Simulation summary

Crystal & Symmetry & System & Theory & Result \\
\hline
Ba₂ZrS₂Te₂ & I4/mmm, tetragonal & -1.5% axial strain in the [001] direction & mBEEF & strain energy Es 1.632 meV per atom; axial stress under uniaxial loading (tensile positive) -0.995 GPa \\
HgIn4P4Te & R3m & - & MS0 & volume per atom 27 Å^3/atom \\
Gd₂CN₂O₂ & P3̄m1, trigonal & in the Nd₂CN₂O₂ lattice & PBEsol+SOC & largest single-site spin moment (m_max) 6.741 Bohr magnetons; largest orbital moment magnitude on any atom 0.016 Bohr magnetons \\
Cs₆RbKAu₄P₄ & Cm, monoclinic & - & DFT-PBEsol & volume per atom 32 Å^3/atom \\
cesium hexachlororhenate & Fm3̄m, cubic & - & SCAN & total magnetic moment per atom 0.3 μB per atom \\
In4Al2P5As & P3m1 & - & DFT (r2SCAN) & density 4.232 g cm⁻³; mean distance to the closest neighbouring atom 2.475 Å; unit-cell edge length a 4.090 Å; unit-cell parameter c 20.12 Å; ⟨d⟩ from the Al site to its 4 NNs 2.444 Å \\
ScAl₂Ga₂N₅ & C2, monoclinic & - & DFT (r2SCAN) & volume per atom 12 Å^3/atom \\
YB2C & Pmma & - & DFT (r2SCAN) & volume per atom 11 Å^3/atom \\